Calculated properties

At the PBEsol on HSE06 geometries level, the Ga_Zr-F_i associate in monoclinic zirconium(IV) oxide (charge -1, spin 1/2, about C1 symmetry, nucleus: Zr with 7 O at 2.09 to 2.29 Å and 1 F at 2.15 Å, 2.22 Å from the atom with the most spin) (remark: this charge is never the stable one; the isotropic part is numerically unsure by about 3 MHz; the isotropic part lacks core polarization) shows an isotropic ⁹¹Zr hyperfine coupling a of 9.79 MHz.